At the detailed balance with unit sticking on rev-vdW-DF2 level, CH3Cl adsorbed on Si-terminated Mo3Si(110) (remark: this method missed its lab check on binding energies) shows a log₁₀ of the desorption rate coefficient in s⁻¹ at 200 °C of 10.3, a log₁₀ of the desorption rate coefficient in s⁻¹ at 300 °C of 11.1 and a log₁₀ of the desorption rate coefficient in s⁻¹ at 400 °C of 11.6. At the detailed balance with unit sticking on rev-vdW-DF2 level, adsorbed H2O on Co/Si-terminated CoSi2(110) (remark: this method missed its lab check on binding energies) shows a log₁₀ of the desorption rate coefficient in s⁻¹ at 200 °C of 10.1, a log₁₀ of the desorption rate coefficient in s⁻¹ at 300 °C of 10.9 and a log₁₀ of the desorption rate coefficient in s⁻¹ at 400 °C of 11.3. At the detailed balance with unit sticking on RPBE//rev-vdW-DF2 level, Al(CH3CH(CH2)CH3)F2 adsorbed on Al-terminated Al3Ti(110) (remark: the same calculation in rev-vdW-DF2 missed its lab check on binding energies) shows a log₁₀ of the desorption rate coefficient in s⁻¹ at 200 °C of 7.3, a log₁₀ of the desorption rate coefficient in s⁻¹ at 300 °C of 9.1 and a log₁₀ of the desorption rate coefficient in s⁻¹ at 400 °C of 10.4. At the detailed balance with unit sticking on rev-vdW-DF2 level, C2H2 adsorbed on the Ru(10-11) surface (remark: this method missed its lab check on binding energies) shows a log₁₀ of the desorption rate coefficient in s⁻¹ at 200 °C of -19.1, a log₁₀ of the desorption rate coefficient in s⁻¹ at 300 °C of -12.9 and a log₁₀ of the desorption rate coefficient in s⁻¹ at 400 °C of -8.5. According to detailed balance with unit sticking on RPBE//rev-vdW-DF2, atomic F adsorbed on Si-terminated C54-TiSi2(111) (remark: the same calculation in rev-vdW-DF2 missed its lab check on binding energies) has a log₁₀ of the desorption rate coefficient in s⁻¹ at 200 °C of -34.9, a log₁₀ of the desorption rate coefficient in s⁻¹ at 300 °C of -26.3 and a log₁₀ of the desorption rate coefficient in s⁻¹ at 400 °C of -20.3. According to detailed balance with unit sticking on r2SCAN+rVV10//rev-vdW-DF2, C2H6 adsorbed on tetragonal MoSi2(110) with mixed Mo/Si termination (remark: the same calculation in rev-vdW-DF2 missed its lab check on binding energies) has a log₁₀ of the desorption rate coefficient in s⁻¹ at 200 °C of 10.7, a log₁₀ of the desorption rate coefficient in s⁻¹ at 300 °C of 11.3 and a log₁₀ of the desorption rate coefficient in s⁻¹ at 400 °C of 11.7. According to detailed balance with unit sticking on optB88-vdW//rev-vdW-DF2, surface-bound SiCl3F on PtSi (011) in the b < a < c axis setting, Si-terminated (remark: the same calculation in rev-vdW-DF2 missed its lab check on binding energies) has a log₁₀ of the desorption rate coefficient in s⁻¹ at 200 °C of 11.5, a log₁₀ of the desorption rate coefficient in s⁻¹ at 300 °C of 12.2 and a log₁₀ of the desorption rate coefficient in s⁻¹ at 400 °C of 12.6. According to detailed balance with unit sticking on r2SCAN+rVV10//rev-vdW-DF2, CH2CCH2 adsorbed on Mo(321) (remark: the same calculation in rev-vdW-DF2 missed its lab check on binding energies) has a log₁₀ of the desorption rate coefficient in s⁻¹ at 200 °C of -18.5, a log₁₀ of the desorption rate coefficient in s⁻¹ at 300 °C of -12.2 and a log₁₀ of the desorption rate coefficient in s⁻¹ at 400 °C of -7.8. At the detailed balance with unit sticking on r2SCAN+rVV10//rev-vdW-DF2 level, SiI2 on CsCl-type RuSi(110) terminated by both Ru and Si (remark: the same calculation in rev-vdW-DF2 missed its lab check on binding energies; some starts fell apart, so it may be short-lived) shows a log₁₀ of the desorption rate coefficient in s⁻¹ at 200 °C of -13.2, a log₁₀ of the desorption rate coefficient in s⁻¹ at 300 °C of -8.0 and a log₁₀ of the desorption rate coefficient in s⁻¹ at 400 °C of -4.3. At the detailed balance with unit sticking on r2SCAN+rVV10//rev-vdW-DF2 level, Al(CH2CHCH2)(CH3)2 adsorbed on Al/Ni-terminated NiAl(110) (remark: the same calculation in rev-vdW-DF2 missed its lab check on binding energies) shows a log₁₀ of the desorption rate coefficient in s⁻¹ at 200 °C of 1.8, a log₁₀ of the desorption rate coefficient in s⁻¹ at 300 °C of 4.7 and a log₁₀ of the desorption rate coefficient in s⁻¹ at 400 °C of 6.7. At the detailed balance with unit sticking on optB88-vdW//rev-vdW-DF2 level, HCl adsorbed on the W(110) surface (remark: the same calculation in rev-vdW-DF2 missed its lab check on binding energies) shows a log₁₀ of the desorption rate coefficient in s⁻¹ at 200 °C of 10.8, a log₁₀ of the desorption rate coefficient in s⁻¹ at 300 °C of 11.3 and a log₁₀ of the desorption rate coefficient in s⁻¹ at 400 °C of 11.7. At the detailed balance with unit sticking on RPBE//rev-vdW-DF2 level, WOCl2 on Si-terminated tetragonal WSi2(112) (remark: the same calculation in rev-vdW-DF2 missed its lab check on binding energies; may be bound too weakly, as this method favours another spin; some starts fell apart, so it may be short-lived) shows a log₁₀ of the desorption rate coefficient in s⁻¹ at 200 °C of -8.1, a log₁₀ of the desorption rate coefficient in s⁻¹ at 300 °C of -3.4 and a log₁₀ of the desorption rate coefficient in s⁻¹ at 400 °C of -0.2. At the detailed balance with unit sticking on r2SCAN+rVV10//rev-vdW-DF2 level, Rh(EtCp)(CO)2 adsorbed on Rh(111) (remark: the same calculation in rev-vdW-DF2 missed its lab check on binding energies; the slab's lower magnetic state isn't used) shows a log₁₀ of the desorption rate coefficient in s⁻¹ at 200 °C of -22.2, a log₁₀ of the desorption rate coefficient in s⁻¹ at 300 °C of -15.1 and a log₁₀ of the desorption rate coefficient in s⁻¹ at 400 °C of -10.1. According to detailed balance with unit sticking on r2SCAN+rVV10//rev-vdW-DF2, AlH(CH3)Cl adsorbed on Al/Rh-terminated RhAl(110) (remark: the same calculation in rev-vdW-DF2 missed its lab check on binding energies) has a log₁₀ of the desorption rate coefficient in s⁻¹ at 200 °C of -13.7, a log₁₀ of the desorption rate coefficient in s⁻¹ at 300 °C of -8.3 and a log₁₀ of the desorption rate coefficient in s⁻¹ at 400 °C of -4.6. At the detailed balance with unit sticking on optB88-vdW//rev-vdW-DF2 level, the cyclo-C(CH3)CH2CH2CH2CH adsorption structure on Ir(111) (remark: the same calculation in rev-vdW-DF2 missed its lab check on binding energies) shows a log₁₀ of the desorption rate coefficient in s⁻¹ at 200 °C of 3.7, a log₁₀ of the desorption rate coefficient in s⁻¹ at 300 °C of 6.3 and a log₁₀ of the desorption rate coefficient in s⁻¹ at 400 °C of 8.1. According to detailed balance with unit sticking on rev-vdW-DF2, RuF5* on Al-terminated RuAl(100) (remark: this method missed its lab check on binding energies) has a log₁₀ of the desorption rate coefficient in s⁻¹ at 200 °C of -75.6, a log₁₀ of the desorption rate coefficient in s⁻¹ at 300 °C of -59.2 and a log₁₀ of the desorption rate coefficient in s⁻¹ at 400 °C of -47.7. At the detailed balance with unit sticking on r2SCAN+rVV10//rev-vdW-DF2 level, adsorbed Ni(CO)4 on Ni/Si-terminated NiSi(111) (remark: the same calculation in rev-vdW-DF2 missed its lab check on binding energies; some starts fell apart, so it may be short-lived) shows a log₁₀ of the desorption rate coefficient in s⁻¹ at 200 °C of 3.2, a log₁₀ of the desorption rate coefficient in s⁻¹ at 300 °C of 5.8 and a log₁₀ of the desorption rate coefficient in s⁻¹ at 400 °C of 7.6. According to detailed balance with unit sticking on optB88-vdW//rev-vdW-DF2, adsorbed SiO on Al/Co-terminated CoAl(110) (remark: the same calculation in rev-vdW-DF2 missed its lab check on binding energies) has a log₁₀ of the desorption rate coefficient in s⁻¹ at 200 °C of -11.7, a log₁₀ of the desorption rate coefficient in s⁻¹ at 300 °C of -6.8 and a log₁₀ of the desorption rate coefficient in s⁻¹ at 400 °C of -3.4. At the detailed balance with unit sticking on optB88-vdW//rev-vdW-DF2 level, surface-bound CH2NH on IrSi (011) in the b < a < c axis setting, Si-terminated (remark: the same calculation in rev-vdW-DF2 missed its lab check on binding energies) shows a log₁₀ of the desorption rate coefficient in s⁻¹ at 200 °C of 1.5, a log₁₀ of the desorption rate coefficient in s⁻¹ at 300 °C of 4.4 and a log₁₀ of the desorption rate coefficient in s⁻¹ at 400 °C of 6.4. According to detailed balance with unit sticking on optB88-vdW//rev-vdW-DF2, CH3CH(CH3)NCHCH3 adsorbed on the Al-terminated θ-CuAl2(001) surface (remark: the same calculation in rev-vdW-DF2 missed its lab check on binding energies) has a log₁₀ of the desorption rate coefficient in s⁻¹ at 200 °C of -4.5, a log₁₀ of the desorption rate coefficient in s⁻¹ at 300 °C of -0.4 and a log₁₀ of the desorption rate coefficient in s⁻¹ at 400 °C of 2.4. According to detailed balance with unit sticking on optB88-vdW//rev-vdW-DF2, C6H6 adsorbed on the Cu(111) surface (remark: the same calculation in rev-vdW-DF2 missed its lab check on binding energies) has a log₁₀ of the desorption rate coefficient in s⁻¹ at 200 °C of 8.4, a log₁₀ of the desorption rate coefficient in s⁻¹ at 300 °C of 9.4 and a log₁₀ of the desorption rate coefficient in s⁻¹ at 400 °C of 10.2. At the detailed balance with unit sticking on rev-vdW-DF2 level, adsorbed AlH2(CH2CHCH2) on Al/Ir-terminated IrAl(110) (remark: this method missed its lab check on binding energies; a bond is so stretched that an adsorbate may be little more than its pieces) shows a log₁₀ of the desorption rate coefficient in s⁻¹ at 200 °C of -21.6, a log₁₀ of the desorption rate coefficient in s⁻¹ at 300 °C of -14.9 and a log₁₀ of the desorption rate coefficient in s⁻¹ at 400 °C of -10.2. According to detailed balance with unit sticking on optB88-vdW//rev-vdW-DF2, CH3C(CH2)NC(CH3)NCCH2 adsorbed at the Ni-terminated (100) face of δ-Ni2Si, with axes b < a < c (remark: the same calculation in rev-vdW-DF2 missed its lab check on binding energies) has a log₁₀ of the desorption rate coefficient in s⁻¹ at 200 °C of -14.4, a log₁₀ of the desorption rate coefficient in s⁻¹ at 300 °C of -8.1 and a log₁₀ of the desorption rate coefficient in s⁻¹ at 400 °C of -3.7. According to detailed balance with unit sticking on rev-vdW-DF2, NO adsorbed on Al-terminated γ-TiAl(110) (remark: this method missed its lab check on binding energies) has a log₁₀ of the desorption rate coefficient in s⁻¹ at 200 °C of -23.5, a log₁₀ of the desorption rate coefficient in s⁻¹ at 300 °C of -16.4 and a log₁₀ of the desorption rate coefficient in s⁻¹ at 400 °C of -11.5.